Simulation summary

G0W0 from r2SCAN gives Rb3FeF6 (Fm-3m) a minimum direct quasiparticle gap within a single spin channel (G_0W_0, r²SCAN starting point) of 8.28 eV, a splitting between majority- and minority-spin conduction band minima in r²SCAN-based G0W0 of 1.22 eV, an Eg (G0W0/r2SCAN) of 6.82 eV and a valence band edge spin splitting (G0W0 on r2SCAN) of 1.94 eV.
G0W0 from r2SCAN predicts that calcite-type manganous carbonate has a minimum direct quasiparticle gap within a single spin channel (G_0W_0, r²SCAN starting point) of 6.44 eV, a splitting between majority- and minority-spin conduction band minima in r²SCAN-based G0W0 of 0.00 eV, an Eg (G0W0/r2SCAN) of 6.34 eV and a valence band edge spin splitting (G0W0 on r2SCAN) of 0.00 eV.
G0W0 from r2SCAN predicts that B1 manganous oxide has a minimum direct quasiparticle gap within a single spin channel (G_0W_0, r²SCAN starting point) of 3.27 eV, a splitting between majority- and minority-spin conduction band minima in r²SCAN-based G0W0 of 0.00 eV, an Eg (G0W0/r2SCAN) of 2.81 eV and a valence band edge spin splitting (G0W0 on r2SCAN) of 0.00 eV. Measurements on it find a band gap of 3.6 eV (298 K).
G0W0 from r2SCAN predicts that Ni4 O5 Zn1 (C2/m, No. 12) has a minimum direct quasiparticle gap within a single spin channel (G_0W_0, r²SCAN starting point) of 3.44 eV, a splitting between majority- and minority-spin conduction band minima in r²SCAN-based G0W0 of 0.00 eV, an Eg (G0W0/r2SCAN) of 3.35 eV and a valence band edge spin splitting (G0W0 on r2SCAN) of 0.00 eV.